Calculated properties

[r²SCAN+rVV10] rhombohedral Fe2Co2PdPtMn2 [R3m]: net magnetic moment = 2.22 μB/atom
[DFT-PBEsol] tetragonal MnAuIn4 [I422]: net magnetic moment = 0.56 μB/atom